{"formula": "InN₄PZn₂", "sg": "Pmn2₁, No. 31", "xc": "r2SCAN+rVV10", "energy of formation [eV/atom]": -0.5}
{"formula": "LuO₂Rb", "sg": "R-3m, No. 166", "xc": "HSE06 hybrid DFT", "energy of formation [eV/atom]": -2.7}
{"formula": "orthorhombic perovskite CaCsI₃", "xc": "r2SCAN+rVV10", "energy of formation [eV/atom]": -1.8}
{"formula": "Li₃S₈Y₅", "sg": "R-3m, No. 166", "xc": "r2SCAN+rVV10", "energy of formation [eV/atom]": -2.2}
{"formula": "Mo₁₂O₄₈PtSc₇", "sg": "P1, No. 1", "xc": "r2SCAN meta-GGA", "energy of formation [eV/atom]": -2.5}
{"formula": "Ag₁₆Al₁₅BiSe₂₄Te₈", "sg": "P1, No. 1", "xc": "HSEsol", "energy of formation [eV/atom]": -0.6}
{"formula": "MgSe₄Zn₃", "sg": "I-42m, No. 121", "xc": "HSEsol", "energy of formation [eV/atom]": -1.0}
{"formula": "AlIn₇P₈", "sg": "F-43m, No. 216", "xc": "r2SCAN meta-GGA", "energy of formation [eV/atom]": -0.4}
{"formula": "HS₂V", "sg": "Pm, No. 6", "xc": "r2SCAN meta-GGA", "energy of formation [eV/atom]": -0.7}
{"formula": "Co₂Y₁₃", "sg": "P-1, No. 2", "xc": "r2SCAN meta-GGA", "energy of formation [eV/atom]": 0.0}
{"formula": "GeMg₂O₄", "sg": "P4₁22, No. 91", "xc": "r2SCAN meta-GGA", "energy of formation [eV/atom]": -2.5}
{"formula": "CaLaMnFeO6", "sg": "Pc", "xc": "r2SCAN+U", "energy of formation [eV/atom]": -2.7}